crystal	symmetry	theory	Poisson's ratio (Hill)	polycrystalline longitudinal elastic wave velocity v_l [km s⁻¹]	S-wave velocity of the polycrystalline material [km s⁻¹]	θ_D from the mean sound velocity [K]
scandium lead carbide Sc₃PbC	Pm3̄m, no. 221	RPBE	0.180	5.564	3.476	422.9